Calculated properties

Calculations on K2TlNpF8 [I-4m2] with r2SCAN yield a shortest Np–F distance of 2.20 Å, a shortest K–F distance of 2.72 Å and a shortest Tl–F distance of 2.75 Å.
With r2SCAN+rVV10, we obtain for Cs2(C6HO4Cl2)2(C6H2O4Cl2)·6H2O [P-1] a shortest H–O distance of 0.98 Å, a shortest C–O distance of 1.23 Å, a C–C nearest-neighbor distance of 1.37 Å, a shortest C–Cl distance of 1.72 Å and a shortest Cs–O distance of 3.02 Å.
With r2SCAN+U, we obtain for CoBiTeO6 [P-31c] a shortest Co–O distance of 1.91 Å, a shortest Te–O distance of 1.93 Å and a shortest Bi–O distance of 2.37 Å.
Calculations on C4H8O2 [P-1] with r2SCAN+rVV10 yield a shortest C–H distance of 1.09 Å and a shortest C–O distance of 1.21 Å.